First-principles data

Li2SrAg2P2 (R-3m) / MS-B86bl / density of states within about 0.4 eV of the Fermi energy 0.099 states/eV per atom
As2Au4Ba (No. 12) / MACE-MPA-0 (machine-learned potential) / G_Hill 7.83 GPa / Hill-averaged Young's modulus 22.14 GPa / Poisson's ratio νH in the Hill approximation 0.413 / longitudinal sound speed in the polycrystalline material 2.306 km s⁻¹ / shear sound speed (polycrystalline) 0.887 km s⁻¹ / Debye temperature from elastic constants 101.6 K
Pt6SnZr (No. 123), W(Zr), 1 out of 4 / AM05 (remark: doubtful: it includes the strain energy of another functional's geometry) / substitutional energy 3.87 eV
Ga7N8Se (No. 8), dopants far apart / HSE12s / calculated widest gap in the density of states around EF 1.839 eV / calculated energy gap between occupied and unoccupied states 1.839 eV
Re3Ti5 (No. 25) / PBEsol / density of states within about 0.4 eV of the Fermi energy 1.191 states/eV per atom / G_Hill 81.58 GPa / Hill-averaged Young's modulus 213.7 GPa / Poisson's ratio νH in the Hill approximation 0.310 / longitudinal sound speed in the polycrystalline material 5.230 km s⁻¹ / shear sound speed (polycrystalline) 2.746 km s⁻¹
Mo5W7 (No. 65) / r2SCAN+D3(BJ) / density of states within about 0.4 eV of the Fermi energy 0.510 states/eV per atom
Y3ScIr4 (P4/mmm), neutral O interstitial, 32-atom cell / HSE06 / density of states within about 0.4 eV of the Fermi energy 0.279 states/eV per atom
(1 0 0)-oriented Al5AuPtSr surface (No. 44), slab thickness = 6.2 Å / PBEsol (remark: doubtful) / density of states within about 0.2 eV of the Fermi energy 0.454 states/eV per atom